With r2SCAN on HSE06 geometries, we obtain for a complex of silicon at the germanium position and gallium at the germanium position in tetragonal germanium dioxide (charge 0, spin 1/2, about Cs symmetry, nucleus: Ge with 6 O at 1.88 to 1.93 Å, 4.29 Å from the atom with the most spin) an e²qQ/h of ⁷³Ge of 13.8 MHz and a Voronoi spin population of the atom of -0.001 electrons.